| Formula | Space group | System | Functional | Remark | Result |
|---|---|---|---|---|---|
| BaSrMg4 | F-43m | neutral H interstitial, 24-atom cell, from the pure elements | MACE-MPA-0 (machine-learned potential) | - | formation enthalpy -0.50 eV |
| PdZrWSe6 | - | Cl substituting for Se (site 4 of 6) in a sheet, 1 in 18 | PBEsol | doubtful | workfunction 5.17 eV |
| monoclinic ordered Ge₀.₈₇₅Si₀.₁₂₅ | Pm | neutral interstitial Ge, supercell of 64 atoms | r2SCAN | - | maximum atomic displacement in the host lattice 0.141 angstrom |
| hexagonal Fe₆Al₂B | P6̄2m | - | HSE06 | - | electronic DOS in a window of about ±0.4 eV centered on the Fermi energy 0.259 states/eV per atom; spin polarization near EF -50.89 %; largest local magnetic moment (spin contribution) 2.877 μB |
| AgZn2InTe4 | I-42m | Cd substituting for In, 1 in 4 | DD-RSH-CAM | doubtful | net spin magnetisation per cell 1 μB |
| rhombohedral SrLa₂RuO₆ | R3̄ | - | r2SCAN+rVV10 | doubtful | calculated largest eigenvalue gap in the neighborhood of the Fermi level 1.486 eV |
| tetragonal ordered Ta₀.₇₅Nb₀.₂₅Co₂ | P4̄m2 | Mo atom occupying a Ta lattice site (next to 12 Co and 4 Ta), 1/6 substitution | r2SCAN | - | unit-cell edge length a 4.774 angstrom; lattice parameter c 6.749 angstrom; average distance from the dopant site to its 16 nearest neighbors 2.813 angstrom; volume change per atom -0.396 % |
| (010) monoclinic ordered Zr₀.₅Ti₀.₅O₂ surface | P2/c | slab thickness = 15.4 Å | LAK | - | ionization energy 8.41 eV |
| Mg2Ni3As | P63/mmc | (10-10) surface, 4.3 Å film | PBEsol | - | workfunction 4.02 eV |
| cubic HfWZn₄ | F4̄3m | neutral Hf antisite on the Zn site, 24-atom host supercell, chemical potentials taken from the elemental phases | r2SCAN | - | formation enthalpy 1.14 eV |
| hexagonal Fe₃Pt | P6₃/mmc | - | MEAM (force field) | - | elastic tensor component C44 50.21 GPa; Poisson's ratio (Hill) 0.367; longitudinal wave velocity of the polycrystalline aggregate 4.823 km/s; transverse sound velocity vt of the polycrystalline aggregate 2.213 km/s; θD from the mean sound velocity 319.2 K |
| rhombohedral RuPtAl₄ | R3̄m | - | PET-OMAD-S (machine-learned potential) | - | V/N 16.8 Å3/atom |
| trigonal PdPt₂NiGe₂ | P3m1 | - | HISS | - | electronic DOS in a window of about ±0.2 eV centered on the Fermi energy 0.241 states/eV per atom |
| trigonal Zr₆PtGe₂ | P31m | - | HISS | - | electronic DOS in a window of about ±0.4 eV centered on the Fermi energy 0.714 states/eV per atom |
| tetragonal Ga₄N₂AsSb | P4̄m2 | P atom occupying a Sb lattice site, 1/4 substitution | r2SCAN | - | unit-cell edge length a 3.620 angstrom; lattice parameter c 10.47 angstrom; average distance from the dopant site to its 4 nearest neighbors 2.343 angstrom; volume change per atom -2.713 % |
| HgZn2S2Te | Imm2 | (100) surface, 4.0 Å film | HSE06 | - | surface energy per unit area 0.19 J m⁻² |